Crystal; Case; Method; Remark; Result
Al-site Sc at the commensurate Al3Sc(111)/TiN(111) heterointerface, N-terminated on the TiN side; one antisite atom per 0.87 nm², matched at 1:4 surface cells, rotated by 0°, TiN strained by -3.4% and -3.4%; RPBE; "the same calculation in r2SCAN missed its lab check; an idealized interface, with no sites tried inside the TiN; the conductor would break within itself first"; ΔW_sep per antisite (Rice–Wang), antisite on the TiN fracture surface, negative if embrittling -2.71 eV
substitutional Al on the Sc site at the Σ5 (210)[001] symmetric tilt grain boundary in L1₂-ordered Al3Sc; one antisite atom per 1.12 nm²; RPBE; not checked against measurements; change in interfacial cohesion per antisite atom from the Rice-Wang thermodynamic model (negative = embrittling), antisite atom relaxed to its most stable site on either fracture surface -0.36 eV
Mo substituting for Si at the coincidence interface of tetragonal MoSi2(110) with Si-terminated 3C-SiC(111); one antisite atom per 0.71 nm², matched at 4:9 surface cells, rotated by 0.1°, SiC strained by -2% and -2.3%; RPBE; "the same calculation in r2SCAN missed its lab check; an idealized interface, with no sites tried inside the SiC; includes a transfer of charge that parted faces wouldn't have"; ΔW_sep per antisite (Rice–Wang), antisite on the SiC fracture surface, negative if embrittling 2.00 eV
nickel substituted for silicon at the (111) twin boundary in MnP-structured NiSi; one antisite atom per 1.14 nm²; r2SCAN meta-GGA; "not checked against measurements; a lower, rearranged form isn't counted; the cut leaves faces that lie above the crystal's plain ones"; "antisite-induced change in the ideal work of separation, per antisite atom, in the Rice-Wang model (negative if cohesion is weakened), without migration of the antisite atom to another surface site 0.46 eV; change in the work of separation per area (antisite atom left where the cleavage finds it) 0.06 J/m²; free-surface segregation energy from a substitutional site in bulk NiSi (negative if bound) (antisite atom left where the cleavage finds it) -0.49 eV"